formula & space group & system & functional & remark & result \\
\hline
Cu11Ta6O26 & P-1 & temperature: 300, mass of: Ta, mass: 50.9 & Boltzmann equation in r2SCAN+U, with Ta's mass set to 50.9 & without scattering by spins & κph along b (300 K, Peierls–Boltzmann equation, r²SCAN+U, mass substitution on one element) 2.58 W m⁻¹ K⁻¹; r²SCAN+U Boltzmann transport lattice thermal conductivity κ_lat along c at 300 K with one element assigned a different mass 3.57 W m⁻¹ K⁻¹ \\
rhombohedral cuprous chromite (CuCrO2) & No. 166 & temperature: 300, mass of: Cr, mass: 69.7 & Boltzmann equation in r2SCAN+U, with Cr's mass set to 69.7 & without scattering by spins & κph along b (300 K, Peierls–Boltzmann equation, r²SCAN+U, mass substitution on one element) 55.92 W m⁻¹ K⁻¹; r²SCAN+U Boltzmann transport lattice thermal conductivity κ_lat along c at 300 K with one element assigned a different mass 68.14 W m⁻¹ K⁻¹ \\
Ti2V4O9 & P-3c1 & temperature: 300, grain: 50, mass of: Ti, mass: 17.0 & Boltzmann equation in r2SCAN+U, with Ti's mass set to 17 & without scattering by spins & κph along b (300 K, Peierls–Boltzmann equation, r²SCAN+U, mass substitution on one element) 16.42 W m⁻¹ K⁻¹; r²SCAN+U Boltzmann transport lattice thermal conductivity κ_lat along c at 300 K with one element assigned a different mass 15.94 W m⁻¹ K⁻¹; mean LTC at 300 K and 50 nm grain size from BTE calculations in r2SCAN with a Hubbard U correction after changing one element's atomic mass 7.27 W m⁻¹ K⁻¹ \\
NiTeO4 & P21/c & temperature: 300, mass of: Te, mass: 184.0 & Boltzmann equation in r2SCAN+U, with Te's mass set to 184 & without scattering by spins & κph along b (300 K, Peierls–Boltzmann equation, r²SCAN+U, mass substitution on one element) 17.68 W m⁻¹ K⁻¹; r²SCAN+U Boltzmann transport lattice thermal conductivity κ_lat along c at 300 K with one element assigned a different mass 25.97 W m⁻¹ K⁻¹ \\
triclinic Na2Cu5Si4O14 & No. 2 & temperature: 300, mass of: Na, mass: 133.0 & Boltzmann equation in r2SCAN+U, with Na's mass set to 133 & without scattering by spins & κph along b (300 K, Peierls–Boltzmann equation, r²SCAN+U, mass substitution on one element) 2.48 W m⁻¹ K⁻¹; r²SCAN+U Boltzmann transport lattice thermal conductivity κ_lat along c at 300 K with one element assigned a different mass 3.13 W m⁻¹ K⁻¹ \\
MnZrO3 & R3c & temperature: 300, mass of: Zr, mass: 47.9 & Boltzmann equation in r2SCAN+U, with Zr's mass set to 47.9 & without scattering by spins & κph along b (300 K, Peierls–Boltzmann equation, r²SCAN+U, mass substitution on one element) 6.77 W m⁻¹ K⁻¹; r²SCAN+U Boltzmann transport lattice thermal conductivity κ_lat along c at 300 K with one element assigned a different mass 7.51 W m⁻¹ K⁻¹ \\
tetragonal Mg30FeVO32 & No. 123 & temperature: 300, mass of: V, mass: 92.9 & Boltzmann equation in r2SCAN+U, with V's mass set to 92.9 & without scattering by spins & κph along b (300 K, Peierls–Boltzmann equation, r²SCAN+U, mass substitution on one element) 26.66 W m⁻¹ K⁻¹; r²SCAN+U Boltzmann transport lattice thermal conductivity κ_lat along c at 300 K with one element assigned a different mass 26.10 W m⁻¹ K⁻¹ \\
Cu3MgFe2O8 & C2/m & temperature: 300, grain: 20, mass of: Mg, mass: 300.0 & Boltzmann equation in r2SCAN+U, with Mg's mass set to 300 & without scattering by electrons or spins & κph along b (300 K, Peierls–Boltzmann equation, r²SCAN+U, mass substitution on one element) 12.45 W m⁻¹ K⁻¹; r²SCAN+U Boltzmann transport lattice thermal conductivity κ_lat along c at 300 K with one element assigned a different mass 11.45 W m⁻¹ K⁻¹; mean LTC at 300 K and 20 nm grain size from BTE calculations in r2SCAN with a Hubbard U correction after changing one element's atomic mass 3.89 W m⁻¹ K⁻¹ \\
orthorhombic RaCu2O3 & No. 65 & temperature: 300, mass of: Ra, mass: 87.6 & Boltzmann equation in r2SCAN+U, with Ra's mass set to 87.6 & without scattering by spins & κph along b (300 K, Peierls–Boltzmann equation, r²SCAN+U, mass substitution on one element) 6.88 W m⁻¹ K⁻¹; r²SCAN+U Boltzmann transport lattice thermal conductivity κ_lat along c at 300 K with one element assigned a different mass 3.52 W m⁻¹ K⁻¹ \\
monoclinic KNaMnO2 & No. 12 & temperature: 300, mass of: K, mass: 120.0 & Boltzmann equation in r2SCAN+U, with K's mass set to 120 & without scattering by spins & κph along b (300 K, Peierls–Boltzmann equation, r²SCAN+U, mass substitution on one element) 1.60 W m⁻¹ K⁻¹; r²SCAN+U Boltzmann transport lattice thermal conductivity κ_lat along c at 300 K with one element assigned a different mass 3.42 W m⁻¹ K⁻¹ \\
monoclinic Mg4VO5 & No. 12 & temperature: 300, mass of: V, mass: 24.3 & Boltzmann equation in r2SCAN+U, with V's mass set to 24.3 & without scattering by spins & κph along b (300 K, Peierls–Boltzmann equation, r²SCAN+U, mass substitution on one element) 39.67 W m⁻¹ K⁻¹; r²SCAN+U Boltzmann transport lattice thermal conductivity κ_lat along c at 300 K with one element assigned a different mass 32.46 W m⁻¹ K⁻¹ \\
monoclinic BaCu(SeO3)2 & No. 15 & temperature: 300, mass of: Ba, mass: 87.6 & Boltzmann equation in r2SCAN+U, with Ba's mass set to 87.6 & without scattering by spins & κph along b (300 K, Peierls–Boltzmann equation, r²SCAN+U, mass substitution on one element) 1.98 W m⁻¹ K⁻¹; r²SCAN+U Boltzmann transport lattice thermal conductivity κ_lat along c at 300 K with one element assigned a different mass 1.62 W m⁻¹ K⁻¹ \\
orthorhombic Ca3Cu2O5 & No. 71 & temperature: 300, mass of: Ca, mass: 87.6 & Boltzmann equation in r2SCAN+U, with Ca's mass set to 87.6 & without scattering by spins & κph along b (300 K, Peierls–Boltzmann equation, r²SCAN+U, mass substitution on one element) 6.70 W m⁻¹ K⁻¹; r²SCAN+U Boltzmann transport lattice thermal conductivity κ_lat along c at 300 K with one element assigned a different mass 5.03 W m⁻¹ K⁻¹ \\
orthorhombic chromium antimonate (CrSbO4) & No. 65 & temperature: 300, mass of: Sb, mass: 52.0 & Boltzmann equation in r2SCAN+U, with Sb's mass set to 52 & without scattering by spins & κph along b (300 K, Peierls–Boltzmann equation, r²SCAN+U, mass substitution on one element) 40.59 W m⁻¹ K⁻¹; r²SCAN+U Boltzmann transport lattice thermal conductivity κ_lat along c at 300 K with one element assigned a different mass 83.08 W m⁻¹ K⁻¹ \\
popovite (Cu5O2(AsO4)2) & - & temperature: 300, mass of: As, mass: 28.1 & Boltzmann equation in r2SCAN+U, with As's mass set to 28.1 & without scattering by spins & κph along b (300 K, Peierls–Boltzmann equation, r²SCAN+U, mass substitution on one element) 2.59 W m⁻¹ K⁻¹; r²SCAN+U Boltzmann transport lattice thermal conductivity κ_lat along c at 300 K with one element assigned a different mass 2.62 W m⁻¹ K⁻¹ \\